{"compound": "orthorhombic ScGeSe₃ (010)", "space_group": "Cmc2₁", "system": "Se termination above Se and Ge", "method": "r2SCAN+rVV10", "vertical relaxation of surface selenium (negative towards the centre of the slab) [Å]": 0.00}
{"compound": "orthorhombic Te₂SO₇", "space_group": "Pmn2₁", "system": "C_O defect, site 2a at 0 0.36 0.78, in the growth that favours it most", "method": "r2SCAN+rVV10 with HSE06 band edges", "remark": "The perfect crystal gains by a distortion that a defect or a carrier set off in another calculation, so it is probably unstable at 0 K, and these numbers are for the undistorted form", "defect formation energy at the valence band maximum (q = +2) [eV]": 0.21, "defect formation energy at the valence band maximum (q = +1) [eV]": 2.25, "defect formation energy at the valence band maximum (q = 0) [eV]": 4.36, "defect formation energy at the valence band maximum (q = -1) [eV]": 6.54, "defect formation energy at the valence band maximum (q = -2) [eV]": 8.98}
{"compound": "triclinic Fe₂P₂O₇ (010)", "space_group": "P-1", "system": "2 O termination above Fe, from the bulk band edges", "method": "HSE", "VBM depth below vacuum [eV]": 5.9}
{"compound": "BiSnSbO6", "space_group": "P-31c", "system": "N on O's site", "method": "HSE", "remark": "further charges may be stable", "transition level ε(3+/0) measured from the VBM [eV]": 0.20, "transition level ε(3+/0) measured down from the CBM [eV]": 3.24, "transition level ε(0/-) measured from the VBM [eV]": 1.18, "transition level ε(0/-) measured down from the CBM [eV]": 2.26}
{"compound": "monoclinic HfO₂", "space_group": "P2₁/c", "system": "(Mg_Hf + Y_Hf) complex", "method": "HSE", "remark": "the host may rearrange around Mg_Hf(+1)", "binding energy of the complex for Mg_Hf[+] + Y_Hf[-] -> (Mg_Hf-Y_Hf)[0] (isolated defects minus complex) [eV]": 0.68}
{"compound": "monoclinic CaTe₂O₅", "space_group": "P2₁/c", "system": "Sb_Te defect, site 4e at 0.35 0.14 0.49", "method": "DD-RSH-CAM", "remark": "further charges may be stable", "transition level ε(+/-) measured from the VBM [eV]": 2.46, "transition level ε(+/-) measured down from the CBM [eV]": 3.73}
{"compound": "hexagonal LaHPo", "space_group": "P-6m2", "system": "Zr_La defect", "method": "r2SCAN with HSE06 band edges", "transition level ε(+/0) measured from the VBM [eV]": 2.22, "transition level ε(+/0) measured down from the CBM [eV]": 0.02}
{"compound": "epsilon-Bi₂O₃", "space_group": "Pccn", "system": "S_O defect, site 8e at 0.13 0.06 0.83, in the growth that favours it most", "method": "r2SCAN with HSE06 band edges", "defect formation energy with E_F halfway between the VBM and CBM [eV]": 1.13}